Computed values

| compound | case | method | remark | activation barrier from the adsorbed reactant [eV] |
|---|---|---|---|---|
| reaction Ru(CH2CHCHCH)(PhEt)* → Ru(PhEt)* + CH2CHCHCH* on Ru(10-15) | PhEt: ethylbenzene | r2SCAN+rVV10//rev-vdW-DF2 | the same calculation in rev-vdW-DF2 missed its lab check | 0.50 |
| reaction Mo(C6H6)* → Mo(cyclo[CCHCHCHCHCH])* + H* on Mo(110) | - | rev-vdW-DF2 | this method missed its lab check | 0.90 |